{"compound": "the reaction Ta(CH3CH(CH2)CH3)I4* → TaI4* + CH3CH(CH2)CH3* on Al-terminated Al3Ta(110)", "method": "optB88-vdW//rev-vdW-DF2", "remark": "the same calculation in rev-vdW-DF2 missed its lab check", "activation energy from the adsorbed reactant [eV]": 0.13}
{"compound": "h-boron nitride", "space_group": "P6₃/mmc, no. 194", "system": "Cl interstitial defect (Clᵢ)", "method": "HSE06", "remark": "a lower state may be missing; this method missed its lab check on levels", "300 K emission peak width (FWHM) for capture of a CBM electron by the 0 charge state [eV]": 0.80}
{"compound": "gaseous Ga(OMe)3⁺", "system": "doublet, rearranged, cation of: trimethoxogallium", "method": "ωB97X-D3(BJ)", "minimum internuclear distance r_min(Ga–O) [Å]": 1.724}
{"compound": "(Sc_Al)₂ complex at the 180° domain wall lying in the (213̄0) plane of wurtzite AlN", "system": "an IDB* with a kink every 2½ cells, whose step moves those kinks, charge 0, defect at (0.333, 0.667, 0) and (-0.333, 0.333, 0.5) of the non-polar parent's cell, one defect per 82 Å² of wall", "method": "PBEsol on r²SCAN+rVV10 geometries", "remark": "not checked against measurements", "defect–domain-wall binding energy (positive = attractive) [eV]": 0.047, "abs(E_domain 1 − E_domain 2) of the defect [eV]": 0.000}